DFT results

HfTi₂CN₂ (space group P3m1), neutral interstitial B atom (Bᵢ), pure-element reservoirs, 24-atom supercell; r²SCAN; defect formation energy: 3.72 eV
MoWSeTe₃ (space group P3m1), neutral Te vacancy (VTe) (site 3 of 3), pure-element reservoirs, 24-atom supercell; GGA-PBE (remark: doubtful: it includes the strain energy of another functional's geometry); defect formation energy: 2.04 eV